W at the Σ9 symmetric tilt GB in fcc Ir with boundary plane (221) and tilt axis [11̄0], substituting for Ir, 4.51 solute atoms per nm²
functional: r²SCAN
nearest-neighbor W-Ir distance (shortest): 2.65 Å
minimum W–W separation: 2.72 Å
Bader charge on the tungsten solute: 1.20 e
expansion normal to the boundary relative to the clean boundary: 0.02 Å